compound & space group & system & theory & result \\
\hline
FeCo$_4$ & I4/mmm & +2% uniaxial strain along [100], other dimensions held & GGA-PBEsol & average nearest-neighbor distance 2.434 angstrom; minimum distance from Co to its nearest neighbors 2.429 angstrom; longest Co bond length in the first coordination shell 2.525 angstrom \\
GeSi$_{15}$ & P3m1 & +1.2% shear strain between [0001] and [11-20] & GGA-PBEsol & average nearest-neighbor distance 2.351 angstrom; minimum distance from Ge to its nearest neighbors 2.367 angstrom; longest Ge bond length in the first coordination shell 2.408 angstrom \\
BaCaSn2O6 & Imm2 & on the lattice of BaCaTi2O6 & GGA-PBE & average nearest-neighbor distance 2.122 angstrom; average of the 6 shortest interatomic distances from the Sn site 2.052 angstrom \\
TaCo$_2$ & Fd$\bar{3}$m & on the lattice of HfCo2 & GGA-PBE & average nearest-neighbor distance 2.577 angstrom; average of the 16 shortest interatomic distances from the Ta site 2.889 angstrom \\